Relaxed structures from a DFT study of As on Ga's site near the interface of Al2O3 on cation-terminated In0.5Ga0.5As(001)

They can include metastable forms and reference structures, such as a clean host or a free molecule. Learned potentials proposed many of the starting structures, and made any amorphous part.

A periodic cell (Al58As49Ga27H2In28O98), relaxed in r2SCAN:
262
Lattice="11.849 0 0 0 11.7451 0 0.4268 0.5867 31.418" pbc="T T T"
In 6.537 5.629 0.019
In 0.476 0.115 0.062
Ga 9.106 3.135 0.101
O 7.882 10.592 0.136
Ga 2.673 3.31 0.242
In 11.438 6.604 0.272
In 6.138 0.062 0.458
Ga 2.922 9.168 0.859
Ga 8.983 9.274 0.851
As 4.397 4.739 1.514
As 7.66 1.808 1.655
As 10.27 4.71 1.662
As 7.547 7.464 1.748
As 1.697 1.665 1.829
As 1.56 7.463 1.825
As 10.562 10.774 1.882
As 4.437 10.626 2.01
In 0.064 3.216 3.12
In 5.937 3.264 3.074
Ga 9.029 0.356 3.216
Ga 3.117 6.078 3.184
Ga 8.898 6.069 3.244
In 6.016 8.959 3.283
In 0.096 9.108 3.313
Ga 3.021 0.343 3.398
As 1.706 4.632 4.631
As 7.653 10.533 4.627
As 4.479 1.793 4.717
As 10.317 1.828 4.7
As 7.536 4.621 4.689
As 4.349 7.585 4.723
As 10.314 7.563 4.673
As 1.701 10.538 4.79
In 6.048 0.235 6.133
In 11.89 0.297 6.146
In 0.113 6.12 6.118
Ga 8.974 9.06 6.131
Ga 3.055 3.212 6.154
Ga 8.935 3.21 6.172
In 5.987 6.127 6.161
Ga 3.043 9.067 6.222
As 1.667 1.747 7.602
As 7.605 1.718 7.641
As 4.399 4.669 7.639
As 10.342 4.659 7.599
As 1.674 7.587 7.644
As 7.597 7.608 7.61
As 4.431 10.542 7.633
As 10.329 10.526 7.608
Ga 8.972 6.114 9.044
Ga 8.97 0.235 9.08
Ga 3.009 0.256 9.05
In 6.004 3.2 9.1
In 11.935 3.208 9.102
Ga 3.046 6.128 9.102
In 6.004 9.058 9.109
In 11.912 9.06 9.095
As 4.327 1.76 10.504
As 10.359 7.51 10.531
As 10.351 1.702 10.555
As 1.667 4.699 10.575
As 7.619 4.68 10.558
As 4.419 7.563 10.58
As 1.656 10.544 10.551
As 7.621 10.523 10.553
In 5.946 0.3 11.912
Ga 3.017 3.226 12.019
Ga 9.04 3.229 11.994
Ga 3.008 9.037 11.983
Ga 8.999 8.963 11.955
In 11.976 0.311 12.074
In 6.054 6.141 12.089
In 11.939 6.114 12.117
As 7.532 1.84 13.398
As 10.394 10.404 13.423
As 4.413 10.485 13.371
As 1.658 1.846 13.544
As 4.435 4.636 13.505
As 10.387 4.592 13.584
As 7.661 7.598 13.575
As 1.657 7.652 13.562
As 8.156 11.259 14
Ga 3.067 11.985 14.744
Ga 3.041 6.1 14.929
Ga 9.021 6.061 15.033
In 5.978 9.11 14.974
In 5.992 3.224 15.097
In 11.847 3.112 15.248
In 11.862 9.011 15.159
As 4.509 1.457 16.343
As 1.624 10.753 16.273
As 7.547 10.805 16.305
As 10.266 1.375 16.44
As 4.483 7.514 16.406
As 1.763 4.684 16.479
As 7.729 4.546 16.553
As 10.407 7.404 16.68
Ga 2.928 9.07 17.406
Ga 8.838 9.109 17.485
Ga 3.089 2.918 17.644
In 6.47 6.45 17.781
In 0.336 0.613 18.032
Ga 9.028 2.736 18.011
O 1.541 8.029 18.147
In 6.076 0.513 18.337
In 0.572 6.186 18.324
O 7.388 8.217 18.339
O 1.669 2.14 18.624
O 4.369 3.356 18.945
O 7.877 1.497 18.951
H 9.628 3.708 19.062
O 2.871 10.022 19.093
O 8.793 10.183 19.093
O 3.371 6.037 19.519
O 4.327 0.744 19.627
Al 1.384 9.022 19.58
O 5.781 10.331 19.635
Al 7.257 9.337 19.727
O 0.767 4.638 19.79
Al 4.603 4.87 19.782
O 6.086 5.875 19.779
O 11.527 9.347 19.822
O 11.716 11.767 19.989
Al 1.192 2.972 20.096
Al 10.234 10.664 20.12
Al 4.071 10.819 20.144
O 11.826 6.973 20.476
Al 4.397 2.284 20.601
Al 8.05 1.495 20.763
O 11.501 2.516 20.828
O 6.303 2.223 20.904
O 2.288 8.344 20.947
Al 3.126 6.839 21.003
O 9.611 0.511 21.118
O 2.64 2.957 21.113
O 7.228 8.247 21.166
Al 0.495 5.534 21.266
Al 11.044 8.359 21.328
O 4.794 4.058 21.373
Al 6.234 6.746 21.351
O 9.627 9.564 21.399
O 8.6 3.116 21.515
Al 11.466 0.859 21.639
O 3.238 10.638 21.802
Al 10.331 3.302 21.949
Al 6.746 3.714 21.91
O 7.378 11.947 21.929
O 2.162 5.69 22.013
O 4.587 6.957 21.982
O 4.339 1.227 22.192
O 10.993 4.926 22.242
O 6.965 5.467 22.35
O 1.289 0.943 22.396
Al 3.105 4.107 22.45
O 9.929 7.413 22.462
Al 8.53 8.58 22.48
O 0.37 9.075 22.519
Al 2.19 9.27 22.467
Al 6.02 1.111 22.618
Al 9.016 11.515 22.809
Al 2.911 12.122 22.828
O 10.896 11.464 23.041
O 11.048 2.337 23.257
O 6.554 2.721 23.364
Al 10.309 6.053 23.489
O 1.642 3.765 23.616
O 2.915 8.119 23.633
O 4.2 4.769 23.703
O 8.587 9.983 23.663
Al 1.079 2.076 23.8
Al 3.842 6.579 23.806
O 7.635 7.71 23.814
Al 11.838 10.24 23.818
O 8.867 1.188 23.955
Al 7.3 6.011 24.041
O 1.825 10.351 24.068
O 8.98 5.196 24.239
O 6.201 0.48 24.383
O 2.831 1.298 24.37
O 11.786 6.38 24.438
Al 7.362 1.798 24.608
Al 1.215 5.126 24.732
O 5.32 6.831 24.73
Al 10.348 1.69 24.9
Al 2.434 8.997 25.097
Al 8.206 8.954 25.087
O 12.126 1.464 25.241
Al 5.076 4.652 25.245
O 6.833 4.802 25.247
O 11.051 9.565 25.236
O 2.664 5.958 25.255
O 6.385 9.557 25.389
O 9.499 7.574 25.548
Al 8.567 4.155 25.708
Al 11.434 7.782 25.703
O 10.267 3.369 25.783
Al 3.726 1.467 25.89
Al 5.427 8.174 25.895
Al 6.109 11.237 25.855
O 4.665 3.029 25.969
O 7.857 2.536 26.078
O 1.276 8.325 26.213
O 3.759 8.77 26.218
O 9.779 0.507 26.275
O 1.065 4.317 26.313
O 4.603 11.807 26.547
O 8.619 9.709 26.69
Al 10.313 10.514 26.698
Al 0.772 1.055 26.847
O 4.566 5.364 26.904
Al 2.652 5.115 27.022
O 11.168 6.576 27.049
O 2.426 1.496 27.131
Al 11.448 3.672 27.091
Al 9.403 6.659 27.052
O 6.599 7.481 27.081
O 12.126 11.18 27.063
O 6.976 12.058 27.208
O 8.753 5.048 27.256
Al 8.488 1.282 27.369
Al 2.628 8.104 27.597
Al 4.89 3.667 27.74
O 11.579 2.076 27.874
O 1.946 6.46 27.985
Al 7.654 8.844 28.029
Al 5.629 6.337 28.126
O 3.136 3.818 28.212
O 10.843 9.457 28.211
Al 12.135 6.212 28.446
O 4.193 7.564 28.405
O 6.076 9.716 28.439
Al 5.44 12.106 28.357
O 4.943 2.095 28.474
O 8.84 2.668 28.541
O 6.3 4.617 28.475
O 8.885 7.469 28.463
Al 12.233 10.42 28.621
Al 8.045 4.222 28.721
O 11.772 4.501 28.689
O 1.982 9.529 28.689
Al 3.11 1.96 28.765
O 9.256 12.051 28.823
Al 10.574 1.42 29.227
O 3.736 11.907 29.153
Al 5.215 8.569 29.431
Al 10.01 8.478 29.459
O 8.455 9.505 29.518
O 6.207 7.117 29.747
O 11.455 7.19 29.677
O 11.767 11.777 29.719
Al 3.044 10.477 29.765
Al 8.093 11.161 29.792
O 6.537 12.029 29.833
O 1.742 2.137 29.92
Al 0.654 3.54 30.022
O 8.345 4.75 30.436
O 10.909 2.68 30.573
O 4.197 9.382 30.587
H 4.141 3.25 30.691
O 1.502 4.655 31.073
O 10.465 8.807 31.183
O 2.149 10.777 31.248

A periodic cell (Al58As49Ga27H2In28O98), relaxed in r2SCAN:
262
Lattice="11.849 0 0 0 11.7451 0 0.4268 0.5867 31.418" pbc="T T T"
In 6.538 5.623 0.017
In 0.477 0.106 0.061
Ga 9.104 3.128 0.099
O 7.884 10.584 0.135
Ga 2.675 3.302 0.243
In 11.438 6.593 0.271
In 6.138 0.051 0.457
Ga 2.921 9.159 0.856
Ga 8.982 9.263 0.852
As 4.396 4.731 1.508
As 7.656 1.802 1.651
As 10.267 4.701 1.661
As 7.543 7.456 1.748
As 1.693 1.657 1.826
As 1.559 7.455 1.821
As 10.562 10.764 1.879
As 4.433 10.618 2.008
In 0.056 3.203 3.12
In 5.93 3.255 3.074
Ga 9.027 0.349 3.208
Ga 3.113 6.067 3.179
Ga 8.892 6.059 3.245
In 6.009 8.949 3.284
In 0.092 9.097 3.313
Ga 3.014 0.334 3.397
As 1.701 4.62 4.624
As 7.649 10.527 4.615
As 4.47 1.785 4.717
As 10.31 1.814 4.698
As 7.527 4.611 4.689
As 4.341 7.573 4.721
As 10.309 7.553 4.674
As 1.693 10.529 4.791
In 6.046 0.225 6.126
In 0.104 6.1 6.114
Ga 8.966 9.058 6.124
In 11.883 0.286 6.153
Ga 3.04 3.201 6.154
Ga 8.924 3.195 6.169
In 5.977 6.117 6.163
Ga 3.036 9.057 6.221
As 1.655 1.739 7.61
As 7.595 1.705 7.645
As 10.334 4.636 7.593
As 4.386 4.654 7.638
As 1.66 7.576 7.637
As 7.587 7.611 7.598
As 4.43 10.533 7.625
As 10.311 10.522 7.616
Ga 3.022 0.257 9.047
Ga 8.971 6.117 9.017
Ga 8.962 0.234 9.101
In 5.988 3.184 9.103
In 11.898 3.172 9.115
Ga 3.027 6.113 9.093
In 11.898 9.046 9.091
In 6 9.057 9.108
As 4.351 1.724 10.531
As 7.61 4.691 10.523
As 10.333 7.508 10.526
As 1.659 10.535 10.523
As 10.319 1.684 10.603
As 1.639 4.679 10.559
As 4.41 7.554 10.561
As 7.607 10.51 10.578
In 5.979 0.277 11.974
Ga 2.994 3.206 11.993
Ga 8.944 3.22 12.003
Ga 2.992 9.02 11.953
Ga 8.965 8.952 11.965
In 6.033 6.119 12.062
In 11.915 6.104 12.099
In 11.927 11.942 12.076
As 7.455 1.873 13.422
As 10.362 10.307 13.428
As 4.37 10.492 13.355
As 1.621 1.801 13.496
As 4.38 4.653 13.47
As 1.668 7.616 13.535
As 10.339 4.596 13.572
As 7.65 7.562 13.561
Ga 3.05 12.005 14.748
As 9.094 0.4 14.831
Ga 3.075 6.144 14.912
In 6.041 9.183 14.861
In 5.907 3.227 15.022
Ga 9.008 6.055 15.065
In 11.825 8.925 15.074
In 11.93 3.204 15.167
As 1.568 10.709 16.205
As 4.492 1.455 16.337
As 7.544 10.843 16.277
As 4.521 7.622 16.355
As 7.614 4.558 16.527
As 1.811 4.724 16.484
As 10.43 1.664 16.735
As 10.383 7.413 16.7
Ga 2.905 9.09 17.394
Ga 8.82 9.155 17.493
Ga 3.107 2.928 17.642
In 6.422 6.498 17.781
In 0.51 0.482 18.107
Ga 8.863 2.947 18.097
O 1.557 8.017 18.149
In 6.097 0.476 18.307
In 0.545 6.192 18.307
O 7.383 8.241 18.34
O 1.69 2.141 18.626
O 7.872 1.541 18.95
O 4.387 3.357 18.943
H 9.482 3.914 19.143
O 2.824 10.062 19.08
O 8.785 10.205 19.117
O 3.398 6.039 19.511
O 4.343 0.742 19.612
Al 1.375 9 19.584
O 5.758 10.308 19.647
Al 7.249 9.344 19.739
O 0.766 4.646 19.778
Al 4.623 4.869 19.782
O 6.103 5.879 19.78
O 11.516 9.346 19.803
O 11.737 11.756 20.032
Al 1.193 2.98 20.09
Al 10.235 10.673 20.137
Al 4.061 10.822 20.137
O 11.848 6.988 20.475
Al 4.408 2.28 20.592
Al 8.052 1.496 20.768
O 11.5 2.523 20.817
O 6.309 2.222 20.915
O 2.313 8.348 20.939
Al 3.141 6.838 20.995
O 9.616 0.517 21.12
O 2.645 2.962 21.103
O 7.239 8.249 21.172
Al 0.505 5.54 21.259
Al 11.046 8.364 21.327
O 4.802 4.058 21.373
Al 6.245 6.747 21.354
O 9.638 9.572 21.413
O 8.602 3.115 21.525
Al 11.467 0.877 21.666
O 3.237 10.643 21.798
Al 10.336 3.309 21.945
Al 6.746 3.714 21.921
O 7.382 11.942 21.927
O 2.171 5.689 22.001
O 4.597 6.956 21.982
O 4.341 1.226 22.185
O 11.002 4.932 22.236
O 1.297 0.951 22.402
Al 3.113 4.107 22.443
O 6.969 5.467 22.354
O 9.936 7.414 22.459
Al 8.537 8.581 22.485
O 0.38 9.082 22.507
Al 2.2 9.271 22.463
Al 6.022 1.11 22.616
Al 9.019 11.513 22.813
Al 2.916 12.123 22.828
O 10.898 11.467 23.053
O 11.055 2.328 23.244
O 6.552 2.719 23.371
Al 10.313 6.054 23.488
O 1.649 3.768 23.611
O 2.922 8.117 23.628
O 4.206 4.767 23.701
O 8.589 9.984 23.668
Al 1.096 2.079 23.806
Al 3.852 6.578 23.805
O 7.645 7.709 23.816
Al 11.846 10.239 23.816
O 8.869 1.19 23.953
Al 7.298 6.014 24.046
O 1.832 10.349 24.066
O 8.984 5.196 24.237
O 6.204 0.475 24.38
O 2.839 1.299 24.371
O 11.793 6.38 24.434
Al 7.363 1.794 24.611
Al 1.222 5.128 24.73
O 5.333 6.832 24.723
Al 10.353 1.684 24.896
Al 2.44 8.994 25.094
Al 8.211 8.952 25.09
O 12.132 1.468 25.24
Al 5.082 4.639 25.242
O 6.838 4.797 25.247
O 11.058 9.56 25.232
O 2.671 5.959 25.251
O 6.391 9.554 25.388
O 9.507 7.571 25.548
Al 8.574 4.152 25.705
Al 11.44 7.779 25.704
O 10.274 3.366 25.775
Al 3.732 1.461 25.894
Al 5.433 8.171 25.894
Al 6.113 11.232 25.853
O 4.671 3.021 25.968
O 7.863 2.533 26.077
O 1.282 8.323 26.21
O 3.765 8.765 26.213
O 9.784 0.503 26.27
O 1.073 4.314 26.308
O 4.606 11.799 26.545
O 8.625 9.706 26.69
Al 10.319 10.511 26.696
Al 0.776 1.052 26.846
O 4.571 5.359 26.897
Al 2.659 5.112 27.02
O 11.175 6.57 27.046
O 2.431 1.492 27.131
Al 11.454 3.668 27.086
Al 9.41 6.654 27.05
O 6.607 7.475 27.077
O 12.13 11.177 27.059
O 6.98 12.056 27.204
O 8.76 5.043 27.253
Al 8.493 1.278 27.367
Al 2.634 8.099 27.593
Al 4.895 3.662 27.738
O 11.58 2.072 27.869
O 1.952 6.457 27.981
Al 7.659 8.839 28.029
Al 5.635 6.332 28.121
O 3.143 3.815 28.209
O 10.85 9.451 28.207
Al 12.141 6.207 28.445
O 4.199 7.559 28.399
O 6.08 9.71 28.434
Al 5.445 12.1 28.356
O 4.948 2.09 28.469
O 8.842 2.664 28.539
O 6.304 4.613 28.471
O 8.891 7.464 28.461
Al 0.391 10.415 28.617
Al 8.05 4.217 28.718
O 11.778 4.496 28.684
O 1.989 9.526 28.683
Al 3.114 1.957 28.767
O 9.261 12.047 28.819
Al 10.58 1.415 29.225
O 3.741 11.902 29.152
Al 5.219 8.563 29.428
Al 10.016 8.473 29.457
O 8.461 9.501 29.515
O 6.213 7.112 29.741
O 11.461 7.185 29.674
O 11.772 11.772 29.714
Al 3.049 10.472 29.763
Al 8.099 11.157 29.791
O 6.542 12.023 29.83
O 1.742 2.131 29.915
Al 0.656 3.534 30.021
O 8.347 4.746 30.433
O 10.911 2.675 30.57
O 4.201 9.375 30.583
H 4.137 3.232 30.69
O 1.506 4.649 31.069
O 10.464 8.796 31.182
O 2.15 10.769 31.243

A periodic cell (Al58As49Ga27H2In28O98), relaxed in r2SCAN:
262
Lattice="11.849 0 0 0 11.7451 0 0.4268 0.5867 31.418" pbc="T T T"
In 6.536 5.637 0.021
In 0.478 0.115 0.068
Ga 9.103 3.138 0.098
O 7.891 10.601 0.134
Ga 2.675 3.316 0.246
In 11.438 6.612 0.275
In 6.145 0.068 0.459
Ga 2.924 9.174 0.862
Ga 8.987 9.282 0.856
As 4.397 4.748 1.518
As 7.661 1.818 1.66
As 10.268 4.715 1.66
As 7.547 7.473 1.75
As 1.696 1.673 1.831
As 1.562 7.472 1.829
As 10.563 10.785 1.89
As 4.438 10.636 2.009
In 0.063 3.226 3.122
In 5.938 3.276 3.082
Ga 9.035 0.375 3.228
Ga 3.12 6.089 3.192
Ga 8.899 6.078 3.246
In 6.016 8.971 3.288
In 0.1 9.119 3.32
Ga 3.024 0.354 3.4
As 1.704 4.642 4.635
As 7.652 10.55 4.626
As 4.479 1.805 4.723
As 10.324 1.849 4.717
As 7.537 4.635 4.698
As 4.351 7.599 4.734
As 10.314 7.575 4.675
As 1.704 10.552 4.795
In 6.054 0.253 6.141
In 0.111 6.13 6.121
Ga 8.976 9.081 6.127
In 11.905 0.317 6.163
Ga 3.051 3.223 6.159
Ga 8.936 3.233 6.192
In 5.993 6.145 6.175
Ga 3.046 9.088 6.232
As 1.682 1.76 7.629
As 4.397 4.679 7.637
As 10.339 4.695 7.623
As 1.668 7.604 7.646
As 7.602 7.644 7.614
As 10.325 10.547 7.608
As 4.434 10.564 7.645
As 7.616 1.724 7.654
Ga 8.986 0.245 9.111
Ga 3.046 0.287 9.091
In 6.004 3.212 9.096
In 11.909 3.199 9.107
Ga 3.038 6.138 9.092
Ga 8.978 6.179 9.071
In 6.016 9.093 9.122
In 11.909 9.087 9.092
As 7.619 4.712 10.525
As 4.411 1.743 10.559
As 10.312 1.736 10.588
As 1.651 4.703 10.553
As 4.418 7.582 10.557
As 10.338 7.615 10.589
As 1.646 10.569 10.554
As 7.595 10.565 10.596
Ga 3.046 3.244 11.967
Ga 8.86 3.183 12.037
In 6.035 6.131 12.048
Ga 8.91 9.041 12.034
Ga 3.024 9.063 11.95
In 11.934 0.312 12.074
In 6.111 0.426 12.077
In 11.924 6.136 12.08
As 4.429 10.535 13.309
As 1.718 1.805 13.476
As 4.44 4.627 13.479
As 10.335 4.617 13.511
As 1.746 7.583 13.508
As 10.414 10.396 13.502
As 7.799 1.674 13.601
As 7.677 7.529 13.57
In 6.015 9.118 14.796
Ga 3.101 11.971 14.765
In 6.046 3.096 14.87
Ga 3.113 6.098 14.927
In 11.991 3.248 15.011
Ga 9.045 6.006 15.09
In 11.908 8.85 15.056
As 9.821 11.143 15.815
As 1.598 10.689 16.199
As 7.442 10.82 16.237
As 4.52 1.481 16.318
As 4.531 7.598 16.37
As 10.423 1.673 16.526
As 7.581 4.519 16.505
As 1.793 4.712 16.488
As 10.372 7.401 16.686
Ga 2.909 9.065 17.402
Ga 8.725 9.096 17.496
Ga 3.105 2.919 17.627
In 6.415 6.445 17.798
In 0.468 0.517 18.039
Ga 8.8 2.863 17.987
O 1.544 7.999 18.147
In 6.053 0.46 18.308
In 0.493 6.192 18.299
O 7.374 8.154 18.427
O 1.671 2.142 18.603
O 7.852 1.504 18.92
O 4.368 3.339 18.947
H 9.685 3.686 18.964
O 2.823 10.031 19.083
O 8.755 10.182 19.102
O 3.398 6.029 19.508
O 4.312 0.725 19.614
Al 1.365 8.987 19.58
O 5.745 10.298 19.649
O 0.752 4.639 19.764
Al 4.607 4.846 19.791
O 6.098 5.836 19.797
Al 7.232 9.326 19.763
O 11.513 9.341 19.818
O 11.695 11.764 19.96
Al 1.185 2.975 20.077
Al 10.213 10.652 20.109
Al 4.045 10.804 20.141
O 11.816 6.974 20.467
Al 4.39 2.262 20.592
Al 8.043 1.484 20.746
O 11.498 2.513 20.815
O 6.299 2.209 20.894
O 2.289 8.329 20.941
Al 3.128 6.824 20.991
O 9.604 0.504 21.1
O 2.629 2.95 21.1
Al 0.489 5.53 21.248
O 7.207 8.242 21.203
Al 11.028 8.354 21.328
O 4.787 4.034 21.38
Al 6.229 6.731 21.361
O 9.611 9.557 21.399
O 8.598 3.11 21.486
Al 11.459 0.852 21.624
O 3.22 10.626 21.797
Al 10.327 3.295 21.938
Al 6.734 3.702 21.905
O 7.375 11.932 21.913
O 2.154 5.674 21.991
O 4.58 6.941 21.983
O 4.334 1.207 22.182
O 10.988 4.921 22.228
O 1.282 0.935 22.385
Al 3.097 4.095 22.445
O 6.959 5.453 22.357
O 9.921 7.405 22.463
Al 8.52 8.569 22.492
O 0.363 9.064 22.513
Al 2.182 9.256 22.462
Al 6.017 1.094 22.609
Al 9.013 11.501 22.798
Al 2.901 12.11 22.825
O 10.893 11.451 23.018
O 11.041 2.33 23.248
O 6.555 2.705 23.353
Al 10.306 6.042 23.484
O 1.633 3.758 23.61
O 2.907 8.109 23.631
O 4.19 4.761 23.7
O 8.582 9.975 23.666
Al 1.071 2.068 23.791
Al 3.835 6.57 23.805
O 7.634 7.698 23.829
Al 11.833 10.233 23.811
O 8.867 1.176 23.942
Al 7.299 5.999 24.045
O 1.819 10.343 24.061
O 8.979 5.186 24.237
O 6.202 0.466 24.373
O 2.824 1.294 24.361
O 11.781 6.37 24.435
Al 7.362 1.784 24.599
Al 1.209 5.116 24.732
O 5.312 6.82 24.731
Al 10.34 1.685 24.897
Al 8.202 8.948 25.094
Al 2.428 8.991 25.094
O 12.118 1.452 25.231
Al 5.068 4.653 25.244
O 6.827 4.792 25.248
O 11.047 9.562 25.232
O 2.657 5.951 25.252
O 6.38 9.551 25.388
O 9.499 7.571 25.553
Al 8.564 4.147 25.709
Al 11.428 7.776 25.704
O 10.265 3.363 25.782
Al 3.72 1.466 25.885
Al 5.422 8.167 25.893
Al 6.105 11.232 25.852
O 4.656 3.028 25.965
O 7.857 2.525 26.065
O 1.27 8.321 26.211
O 3.753 8.763 26.214
O 9.772 0.502 26.27
O 1.061 4.308 26.311
O 4.597 11.805 26.538
O 8.614 9.706 26.692
Al 10.309 10.511 26.696
Al 0.766 1.05 26.84
O 4.558 5.362 26.904
Al 2.646 5.109 27.022
O 2.42 1.493 27.125
Al 11.443 3.668 27.093
O 11.165 6.569 27.05
Al 9.4 6.655 27.056
O 6.594 7.476 27.081
O 12.121 11.176 27.062
O 6.971 12.055 27.205
O 8.747 5.045 27.255
Al 8.484 1.28 27.368
Al 2.623 8.099 27.596
Al 4.883 3.664 27.738
O 11.573 2.069 27.869
O 1.941 6.456 27.983
Al 7.648 8.842 28.032
Al 5.622 6.335 28.128
O 3.13 3.813 28.21
O 10.839 9.453 28.209
O 4.187 7.563 28.406
O 6.069 9.715 28.435
Al 5.438 12.102 28.356
O 4.938 2.091 28.469
O 8.816 2.668 28.536
O 6.29 4.617 28.476
Al 12.131 6.209 28.451
O 8.881 7.467 28.465
Al 12.231 10.414 28.619
Al 8.034 4.222 28.722
O 11.77 4.497 28.689
O 1.979 9.525 28.688
Al 3.105 1.955 28.761
O 9.258 12.052 28.82
O 3.732 11.902 29.146
Al 10.586 1.406 29.23
Al 5.21 8.569 29.431
Al 10.006 8.478 29.461
O 8.45 9.506 29.518
O 6.204 7.118 29.745
O 11.45 7.188 29.68
O 11.771 11.77 29.721
Al 3.04 10.475 29.765
Al 8.095 11.164 29.792
O 6.537 12.027 29.833
O 1.738 2.132 29.917
Al 0.655 3.538 30.024
O 8.341 4.754 30.435
O 10.907 2.676 30.569
O 4.195 9.382 30.587
H 4.14 3.253 30.693
O 1.504 4.654 31.07
O 10.466 8.816 31.182
O 2.15 10.779 31.249
